Simulation summary

Task: estimate the r2SCAN+rVV10 result for MgHg<sub>2</sub>CdS<sub>4</sub> (magnesium mercury cadmium sulfide) (space group I-42m, #121).
Answer: rms thermal displacement of S atoms parallel to c at 298 K 0.124 Å and √⟨u_⊥c²⟩ of S at 298 K 0.130 Å

Task: estimate the r2SCAN+rVV10 result for Pt2SnS6 (space group C2/m).
Answer: rms displacement of S along the a axis at 298 K 0.093 Å, √⟨u_b²⟩ of S at 298 K 0.079 Å and rms thermal displacement of S atoms parallel to c at 298 K 0.087 Å

Q: What does r²SCAN give for La<sub>2</sub>NHTe (space group I-4m2, #119)?
A: The rms thermal displacement of La atoms parallel to c at 298 K is 0.081 Å, the √⟨u_⊥c²⟩ of La at 298 K is 0.080 Å, the rms thermal displacement of N atoms parallel to c at 298 K is 0.091 Å, the √⟨u_⊥c²⟩ of N at 298 K is 0.087 Å, the rms thermal displacement of H atoms parallel to c at 298 K is 0.160 Å and the √⟨u_⊥c²⟩ of H at 298 K is 0.142 Å.

Q: What does r2SCAN+U give for La<sub>7</sub>Mo<sub>7</sub>O<sub>30</sub> (lanthanum molybdenum oxide) (space group R-3, #148)?
A: The rms thermal displacement of La atoms parallel to c at 298 K is 0.078 Å, the √⟨u_⊥c²⟩ of La at 298 K is 0.081 Å, the rms thermal displacement of Mo atoms parallel to c at 298 K is 0.060 Å, the √⟨u_⊥c²⟩ of Mo at 298 K is 0.066 Å, the rms thermal displacement of O atoms parallel to c at 298 K is 0.089 Å and the √⟨u_⊥c²⟩ of O at 298 K is 0.093 Å.

Q: What does r2SCAN+U give for La<sub>3</sub>CoO<sub>6</sub> (lanthanum cobalt oxide) (space group Cmc2<sub>1</sub>, #36)?
A: The rms displacement of La along the a axis at 298 K is 0.075 Å, the √⟨u_b²⟩ of La at 298 K is 0.077 Å, the rms thermal displacement of La atoms parallel to c at 298 K is 0.072 Å, the rms displacement of Co along the a axis at 298 K is 0.085 Å, the √⟨u_b²⟩ of Co at 298 K is 0.079 Å and the rms thermal displacement of Co atoms parallel to c at 298 K is 0.066 Å.

Q: What does r²SCAN give for Sr3MgPdO6 (space group R-3c)?
A: The rms thermal displacement of O atoms parallel to c at 298 K is 0.079 Å and the √⟨u_⊥c²⟩ of O at 298 K is 0.083 Å.

Task: estimate the r2SCAN+U result for CaCrF<sub>5</sub> (calcium chromium fluoride) (space group C2/c, #15).
Answer: rms displacement of Ca along the a axis at 298 K 0.080 Å, √⟨u_b²⟩ of Ca at 298 K 0.086 Å, rms thermal displacement of Ca atoms parallel to c at 298 K 0.088 Å, rms displacement of Cr along the a axis at 298 K 0.074 Å, √⟨u_b²⟩ of Cr at 298 K 0.076 Å and rms thermal displacement of Cr atoms parallel to c at 298 K 0.071 Å

Q: What does r2SCAN+rVV10 give for copper(II) selenite (space group P2<sub>1</sub>/c, #14)?
A: The rms displacement of O along the a axis at 298 K is 0.110 Å, the √⟨u_b²⟩ of O at 298 K is 0.103 Å and the rms thermal displacement of O atoms parallel to c at 298 K is 0.096 Å.

Task: estimate the r²SCAN result for NaAu(SO4)2 (space group P21/c).
Answer: rms displacement of Na along the a axis at 298 K 0.257 Å, √⟨u_b²⟩ of Na at 298 K 0.210 Å, rms thermal displacement of Na atoms parallel to c at 298 K 0.146 Å, rms displacement of Au along the a axis at 298 K 0.089 Å, √⟨u_b²⟩ of Au at 298 K 0.135 Å and rms thermal displacement of Au atoms parallel to c at 298 K 0.115 Å

Q: What does r²SCAN give for double perovskite SnMgLa<sub>2</sub>O<sub>6</sub>?
A: The rms displacement of La along the a axis at 298 K is 0.071 Å, the √⟨u_b²⟩ of La at 298 K is 0.073 Å, the rms thermal displacement of La atoms parallel to c at 298 K is 0.071 Å, the rms displacement of Mg along the a axis at 298 K is 0.069 Å, the √⟨u_b²⟩ of Mg at 298 K is 0.070 Å and the rms thermal displacement of Mg atoms parallel to c at 298 K is 0.068 Å.

Task: estimate the r²SCAN result for AuCrS₂ (space group R3̄m, #166).
Answer: rms thermal displacement of Au atoms parallel to c at 298 K 0.067 Å, √⟨u_⊥c²⟩ of Au at 298 K 0.146 Å, rms thermal displacement of Cr atoms parallel to c at 298 K 0.071 Å, √⟨u_⊥c²⟩ of Cr at 298 K 0.074 Å, rms thermal displacement of S atoms parallel to c at 298 K 0.066 Å and √⟨u_⊥c²⟩ of S at 298 K 0.082 Å

Task: estimate the r²SCAN result for Ba<sub>2</sub>LiB<sub>5</sub>O<sub>10</sub> (space group P2<sub>1</sub>/m, #11).
Answer: rms displacement of B along the a axis at 298 K 0.079 Å, √⟨u_b²⟩ of B at 298 K 0.081 Å, rms thermal displacement of B atoms parallel to c at 298 K 0.086 Å, rms displacement of O along the a axis at 298 K 0.103 Å, √⟨u_b²⟩ of O at 298 K 0.092 Å and rms thermal displacement of O atoms parallel to c at 298 K 0.103 Å

Q: What does r²SCAN give for Sr<sub>5</sub>CaO<sub>6</sub> (strontium calcium oxide) (space group C2/m, #12)?
A: The rms displacement of Sr along the a axis at 298 K is 0.076 Å, the √⟨u_b²⟩ of Sr at 298 K is 0.076 Å, the rms thermal displacement of Sr atoms parallel to c at 298 K is 0.076 Å, the rms displacement of Ca along the a axis at 298 K is 0.082 Å, the √⟨u_b²⟩ of Ca at 298 K is 0.082 Å and the rms thermal displacement of Ca atoms parallel to c at 298 K is 0.081 Å.

Task: estimate the r²SCAN result for anticotunnite lithia.
Answer: rms displacement of Li along the a axis at 298 K 0.110 Å, √⟨u_b²⟩ of Li at 298 K 0.115 Å, rms thermal displacement of Li atoms parallel to c at 298 K 0.111 Å, rms displacement of O along the a axis at 298 K 0.080 Å, √⟨u_b²⟩ of O at 298 K 0.085 Å and rms thermal displacement of O atoms parallel to c at 298 K 0.085 Å

Q: What does r²SCAN give for Ir<sub>2</sub>TiAl intermetallic (space group I4/mmm, #139)?
A: The rms thermal displacement of Ir atoms parallel to c at 298 K is 0.083 Å, the √⟨u_⊥c²⟩ of Ir at 298 K is 0.057 Å, the rms thermal displacement of Ti atoms parallel to c at 298 K is 0.069 Å, the √⟨u_⊥c²⟩ of Ti at 298 K is 0.066 Å, the rms thermal displacement of Al atoms parallel to c at 298 K is 0.081 Å and the √⟨u_⊥c²⟩ of Al at 298 K is 0.069 Å.

Q: What does r²SCAN give for double perovskite CaSr<sub>2</sub>TeO<sub>6</sub>?
A: The rms displacement of Te along the a axis at 298 K is 0.055 Å, the √⟨u_b²⟩ of Te at 298 K is 0.055 Å, the rms thermal displacement of Te atoms parallel to c at 298 K is 0.054 Å, the rms displacement of O along the a axis at 298 K is 0.091 Å, the √⟨u_b²⟩ of O at 298 K is 0.095 Å and the rms thermal displacement of O atoms parallel to c at 298 K is 0.093 Å.

Q: What does r²SCAN give for Cu<sub>3</sub>In<sub>2</sub>P<sub>4</sub>O<sub>16</sub> (space group P2<sub>1</sub>/c, #14)?
A: The rms displacement of Cu along the a axis at 298 K is 0.086 Å, the √⟨u_b²⟩ of Cu at 298 K is 0.078 Å, the rms thermal displacement of Cu atoms parallel to c at 298 K is 0.092 Å, the rms displacement of In along the a axis at 298 K is 0.067 Å, the √⟨u_b²⟩ of In at 298 K is 0.069 Å and the rms thermal displacement of In atoms parallel to c at 298 K is 0.074 Å.

Q: What does r²SCAN give for KHC<sub>3</sub>O<sub>2</sub> (space group P2<sub>1</sub>/c, #14)?
A: The rms displacement of C along the a axis at 298 K is 0.161 Å, the √⟨u_b²⟩ of C at 298 K is 0.132 Å, the rms thermal displacement of C atoms parallel to c at 298 K is 0.123 Å, the rms displacement of O along the a axis at 298 K is 0.195 Å, the √⟨u_b²⟩ of O at 298 K is 0.155 Å and the rms thermal displacement of O atoms parallel to c at 298 K is 0.135 Å.

Task: estimate the r²SCAN result for X1-gadolinium oxyorthosilicate.
Answer: rms displacement of O along the a axis at 298 K 0.086 Å, √⟨u_b²⟩ of O at 298 K 0.090 Å and rms thermal displacement of O atoms parallel to c at 298 K 0.088 Å

Q: What does r2SCAN+rVV10 give for Nb2NiSe2S4 (space group C2/m)?
A: The rms displacement of Ni along the a axis at 298 K is 0.104 Å, the √⟨u_b²⟩ of Ni at 298 K is 0.104 Å, the rms thermal displacement of Ni atoms parallel to c at 298 K is 0.088 Å, the rms displacement of Nb along the a axis at 298 K is 0.100 Å, the √⟨u_b²⟩ of Nb at 298 K is 0.073 Å and the rms thermal displacement of Nb atoms parallel to c at 298 K is 0.082 Å.

Q: What does r²SCAN give for Fe<sub>2</sub>La<sub>2</sub>O<sub>3</sub>S<sub>2</sub> (space group I4/mmm, #139)?
A: The rms thermal displacement of S atoms parallel to c at 298 K is 0.085 Å and the √⟨u_⊥c²⟩ of S at 298 K is 0.097 Å.

Task: estimate the r2SCAN+rVV10 result for magnesium fluorosulfate (space group P-3, #147).
Answer: rms thermal displacement of F atoms parallel to c at 298 K 0.127 Å and √⟨u_⊥c²⟩ of F at 298 K 0.164 Å

Task: estimate the r2SCAN+rVV10 result for potassium calcium bromide (space group Pnma, #62).
Answer: rms displacement of K along the a axis at 298 K 0.165 Å, √⟨u_b²⟩ of K at 298 K 0.204 Å, rms thermal displacement of K atoms parallel to c at 298 K 0.196 Å, rms displacement of Ca along the a axis at 298 K 0.124 Å, √⟨u_b²⟩ of Ca at 298 K 0.132 Å and rms thermal displacement of Ca atoms parallel to c at 298 K 0.140 Å

Q: What does r2SCAN+rVV10 give for C<sub>8</sub>H<sub>8</sub>Cl<sub>2</sub>N<sub>4</sub>Zn (space group Ccce, #68)?
A: The rms displacement of Zn along the a axis at 298 K is 0.111 Å, the √⟨u_b²⟩ of Zn at 298 K is 0.146 Å, the rms thermal displacement of Zn atoms parallel to c at 298 K is 0.113 Å, the rms displacement of C along the a axis at 298 K is 0.138 Å, the √⟨u_b²⟩ of C at 298 K is 0.167 Å and the rms thermal displacement of C atoms parallel to c at 298 K is 0.140 Å.

Task: estimate the r²SCAN result for lithium hexathiohypodiphosphate (space group P-3m1, #164).
Answer: rms thermal displacement of Li atoms parallel to c at 298 K 0.155 Å, √⟨u_⊥c²⟩ of Li at 298 K 0.163 Å, rms thermal displacement of P atoms parallel to c at 298 K 0.092 Å, √⟨u_⊥c²⟩ of P at 298 K 0.082 Å, rms thermal displacement of S atoms parallel to c at 298 K 0.113 Å and √⟨u_⊥c²⟩ of S at 298 K 0.097 Å

Q: What does r²SCAN give for erbium oxysulfide (space group P-3m1, #164)?
A: The rms thermal displacement of Er atoms parallel to c at 298 K is 0.062 Å, the √⟨u_⊥c²⟩ of Er at 298 K is 0.061 Å, the rms thermal displacement of O atoms parallel to c at 298 K is 0.070 Å, the √⟨u_⊥c²⟩ of O at 298 K is 0.072 Å, the rms thermal displacement of S atoms parallel to c at 298 K is 0.067 Å and the √⟨u_⊥c²⟩ of S at 298 K is 0.073 Å.

Q: What does r2SCAN+rVV10 give for Ba<sub>2</sub>MgBiAs (barium magnesium bismuth arsenide) (space group Cmc2<sub>1</sub>, #36)?
A: The rms displacement of Bi along the a axis at 298 K is 0.099 Å, the √⟨u_b²⟩ of Bi at 298 K is 0.112 Å, the rms thermal displacement of Bi atoms parallel to c at 298 K is 0.103 Å, the rms displacement of As along the a axis at 298 K is 0.096 Å, the √⟨u_b²⟩ of As at 298 K is 0.113 Å and the rms thermal displacement of As atoms parallel to c at 298 K is 0.117 Å.

Q: What does r²SCAN give for Ta<sub>2</sub>Li<sub>16</sub>ON<sub>8</sub> (space group R-3, #148)?
A: The rms thermal displacement of Li atoms parallel to c at 298 K is 0.107 Å, the √⟨u_⊥c²⟩ of Li at 298 K is 0.107 Å, the rms thermal displacement of Ta atoms parallel to c at 298 K is 0.058 Å, the √⟨u_⊥c²⟩ of Ta at 298 K is 0.055 Å, the rms thermal displacement of O atoms parallel to c at 298 K is 0.075 Å and the √⟨u_⊥c²⟩ of O at 298 K is 0.078 Å.

Task: estimate the r2SCAN+U result for Sr3Mn2FeO9 (space group P-3m1).
Answer: rms thermal displacement of O atoms parallel to c at 298 K 0.083 Å and √⟨u_⊥c²⟩ of O at 298 K 0.083 Å

Task: estimate the r2SCAN+rVV10 result for LaCaPS (space group R3m, #160).
Answer: rms thermal displacement of Ca atoms parallel to c at 298 K 0.087 Å, √⟨u_⊥c²⟩ of Ca at 298 K 0.094 Å, rms thermal displacement of La atoms parallel to c at 298 K 0.085 Å, √⟨u_⊥c²⟩ of La at 298 K 0.077 Å, rms thermal displacement of P atoms parallel to c at 298 K 0.087 Å and √⟨u_⊥c²⟩ of P at 298 K 0.082 Å

Q: What does r2SCAN+U give for Ba₄YMn₃O₁₂ (space group R3̄m, #166)?
A: The rms thermal displacement of O atoms parallel to c at 298 K is 0.099 Å and the √⟨u_⊥c²⟩ of O at 298 K is 0.094 Å.

Q: What does r²SCAN give for Ag<sub>3</sub>Mg<sub>2</sub>PtO<sub>6</sub> (silver magnesium platinum oxide) (space group C2/m, #12)?
A: The rms displacement of Pt along the a axis at 298 K is 0.061 Å, the √⟨u_b²⟩ of Pt at 298 K is 0.060 Å, the rms thermal displacement of Pt atoms parallel to c at 298 K is 0.057 Å, the rms displacement of O along the a axis at 298 K is 0.081 Å, the √⟨u_b²⟩ of O at 298 K is 0.080 Å and the rms thermal displacement of O atoms parallel to c at 298 K is 0.072 Å.